{"compound": "Mg2TaRh5B2", "space_group": "P4/mbm", "method": "r2SCAN", "interband ε2 (0.5 eV)": 58, "interband ε2 (0.75 eV)": 36, "interband ε2 (1 eV)": 26, "interband ε2 (1.25 eV)": 20, "interband ε2 (1.5 eV)": 18, "interband ε2 (2 eV)": 17}
{"compound": "CaCu6Ga4", "space_group": "P-6m2", "method": "r2SCAN", "interband ε2 (3 eV)": 7.8, "interband ε2 (5 eV)": 6.7}
{"compound": "Ru2HfIn", "space_group": "Fm-3m", "method": "r2SCAN", "interband ε2 (3 eV)": 17, "interband ε2 (5 eV)": 16}
{"compound": "CaYIr4Ge4", "space_group": "P4/mmm", "method": "r2SCAN", "interband ε2 (0.5 eV)": 15, "interband ε2 (0.75 eV)": 16, "interband ε2 (1 eV)": 20, "interband ε2 (1.25 eV)": 18, "interband ε2 (1.5 eV)": 16, "interband ε2 (2 eV)": 15}
{"compound": "La3Rh7Sn2", "space_group": "R-3m", "method": "r2SCAN", "interband ε2 (0.5 eV)": 83, "interband ε2 (0.75 eV)": 62, "interband ε2 (1 eV)": 45, "interband ε2 (1.25 eV)": 47, "interband ε2 (1.5 eV)": 35, "interband ε2 (2 eV)": 23}
{"compound": "ScHfAu2Ga2", "space_group": "P-6m2", "method": "r2SCAN", "interband ε2 (0.5 eV)": 28, "interband ε2 (0.75 eV)": 29, "interband ε2 (1 eV)": 23, "interband ε2 (1.25 eV)": 21, "interband ε2 (1.5 eV)": 16, "interband ε2 (2 eV)": 23}
{"compound": "Ca2Pt3Ge5", "space_group": "Ibam", "method": "r2SCAN", "interband ε2 (3 eV)": 12, "interband ε2 (5 eV)": 8.3}
{"compound": "Ca2Zn2Ge", "space_group": "C2/m", "method": "r2SCAN", "interband ε2 (0.5 eV)": 35, "interband ε2 (0.75 eV)": 31, "interband ε2 (1 eV)": 22, "interband ε2 (1.25 eV)": 24, "interband ε2 (1.5 eV)": 21, "interband ε2 (2 eV)": 17}
{"compound": "ScIrGa2", "space_group": "Cmcm", "method": "r2SCAN", "interband ε2 (0.5 eV)": 44, "interband ε2 (0.75 eV)": 35, "interband ε2 (1 eV)": 29, "interband ε2 (1.25 eV)": 25, "interband ε2 (1.5 eV)": 17, "interband ε2 (2 eV)": 16}
{"compound": "Ca3Y2Mg4", "space_group": "P-3m1", "method": "r2SCAN", "interband ε2 (3 eV)": 6.6, "interband ε2 (5 eV)": 3.1}
{"compound": "Mg7Ag2Au2", "space_group": "Imm2", "method": "r2SCAN", "interband ε2 (3 eV)": 7.8, "interband ε2 (5 eV)": 2.2}
{"compound": "TiTa2Se6", "space_group": "C2/m", "method": "r2SCAN+rVV10", "interband ε2 (3 eV)": 3.4, "interband ε2 (5 eV)": 9.5}
{"compound": "Zr6InSn", "space_group": "P-6m2", "method": "r2SCAN", "interband ε2 (0.5 eV)": 85, "interband ε2 (0.75 eV)": 60, "interband ε2 (1 eV)": 52, "interband ε2 (1.25 eV)": 40, "interband ε2 (1.5 eV)": 27, "interband ε2 (2 eV)": 20}
{"compound": "Ti4NbAl3", "space_group": "P4/mmm", "method": "r2SCAN", "interband ε2 (0.5 eV)": 54, "interband ε2 (0.75 eV)": 39, "interband ε2 (1 eV)": 39, "interband ε2 (1.25 eV)": 43, "interband ε2 (1.5 eV)": 36, "interband ε2 (2 eV)": 31}
{"compound": "ordered W0.5Mo0.5Ge2", "space_group": "P4/mmm", "method": "r2SCAN", "interband ε2 (3 eV)": 42, "interband ε2 (5 eV)": 14}
{"compound": "ZrNi4Al", "space_group": "F-43m", "method": "r2SCAN", "interband ε2 (0.5 eV)": 139, "interband ε2 (0.75 eV)": 55, "interband ε2 (1 eV)": 36, "interband ε2 (1.25 eV)": 37, "interband ε2 (1.5 eV)": 33, "interband ε2 (2 eV)": 17}
{"compound": "La12YAl3", "space_group": "P4/mmm", "method": "r2SCAN", "interband ε2 (3 eV)": 8.4, "interband ε2 (5 eV)": 5.5}
{"compound": "YRhC2", "space_group": "Amm2", "method": "r2SCAN", "interband ε2 (3 eV)": 10, "interband ε2 (5 eV)": 7.4}
{"compound": "CuInAl", "space_group": "P4/nmm", "method": "r2SCAN", "interband ε2 (3 eV)": 13, "interband ε2 (5 eV)": 4.3}
{"compound": "CrRuIr2", "space_group": "P4/mmm", "method": "r2SCAN", "interband ε2 (0.5 eV)": 72, "interband ε2 (0.75 eV)": 48, "interband ε2 (1 eV)": 43, "interband ε2 (1.25 eV)": 50, "interband ε2 (1.5 eV)": 37, "interband ε2 (2 eV)": 43}
{"compound": "Ca3YZn4", "space_group": "P4/mmm", "method": "r2SCAN", "interband ε2 (3 eV)": 7.9, "interband ε2 (5 eV)": 4.4}
{"compound": "Sc2Cu6Al", "space_group": "P-3m1", "method": "r2SCAN", "interband ε2 (3 eV)": 9.0, "interband ε2 (5 eV)": 7.4}
{"compound": "CaPt2Cu3", "space_group": "P6/mmm", "method": "r2SCAN", "interband ε2 (0.5 eV)": 55, "interband ε2 (0.75 eV)": 52, "interband ε2 (1 eV)": 21, "interband ε2 (1.25 eV)": 17, "interband ε2 (1.5 eV)": 18, "interband ε2 (2 eV)": 13}
{"compound": "Ta2Pt9Zn", "space_group": "P4/mmm", "method": "r2SCAN", "interband ε2 (0.5 eV)": 11, "interband ε2 (0.75 eV)": 19, "interband ε2 (1 eV)": 36, "interband ε2 (1.25 eV)": 40, "interband ε2 (1.5 eV)": 35, "interband ε2 (2 eV)": 33}